Calculated properties

When Sr2SnGe2 [Cmmm] is calculated with r2SCAN, the EFG Vzz (Ge) is -8.91 ×10²¹ V/m², the (Vxx − Vyy)/Vzz at the Ge site is 0.28, the magnitude of CQ(Ge) is 42.2 MHz and the position of the highest-frequency peak in the germanium NQR spectrum is 6.99 MHz.

We ran r2SCAN on PbBe2(PO4)2 [P2_1/c] and found that its EFG Vzz (Pb) is 9.27 ×10²¹ V/m² and its (Vxx − Vyy)/Vzz at the Pb site is 0.80.

We ran r2SCAN on MnRhSi [Pnma] and found that its EFG Vzz (Mn) is -1.00 ×10²¹ V/m², its (Vxx − Vyy)/Vzz at the Mn site is 0.18, its magnitude of CQ(Mn) is 8.00 MHz, its position of the highest-frequency peak in the manganese NQR spectrum is 2.38 MHz, its EFG Vzz (Rh) is -1.99 ×10²¹ V/m² and its (Vxx − Vyy)/Vzz at the Rh site is 0.11.

We ran r2SCAN+U on Na3Ni3AsO8 [P-1] and found that its EFG Vzz (As) is -6.50 ×10²¹ V/m², its (Vxx − Vyy)/Vzz at the As site is 0.37, its magnitude of CQ(As) is 48.9 MHz and its position of the highest-frequency peak in the arsenic NQR spectrum is 25.0 MHz.

When InP2S6 [R3] is calculated with r2SCAN+rVV10, the EFG Vzz (In) is -1.76 ×10²¹ V/m², the (Vxx − Vyy)/Vzz at the In site is 0.00, the magnitude of CQ(In) is 32.8 MHz and the position of the highest-frequency peak in the indium NQR spectrum is 5.47 MHz.

When Cs3Bi2 [C2/c] is calculated with r2SCAN+rVV10, the EFG Vzz (Bi) is 64.5 ×10²¹ V/m², the (Vxx − Vyy)/Vzz at the Bi site is 0.98, the magnitude of CQ(Bi) is 658 MHz and the position of the highest-frequency peak in the bismuth NQR spectrum is 101 MHz.

When 4H-SnS2 [P63mc] is calculated with r2SCAN+rVV10, the EFG Vzz (Sn) is 0.99 ×10²¹ V/m² and the (Vxx − Vyy)/Vzz at the Sn site is 0.00.

We ran r2SCAN on La2Ni4GeAs3 [P-4m2] and found that its EFG Vzz (La) is -2.91 ×10²¹ V/m², its (Vxx − Vyy)/Vzz at the La site is 0.59, its magnitude of CQ(La) is 14.5 MHz, its position of the highest-frequency peak in the lanthanum NQR spectrum is 2.99 MHz, its EFG Vzz (Ge) is -12.8 ×10²¹ V/m² and its (Vxx − Vyy)/Vzz at the Ge site is 0.00.